At the r2SCAN0 level, monoclinic Al1 Ga1 N3 Y1 [Cm] (29% unlike-species pairs, Cm ordering) (remark: doubtful: it includes the strain energy of another functional's geometry) shows a total energy minus that of the Cm configuration in which 57% of pairs are unlike of -0.503 meV/atom.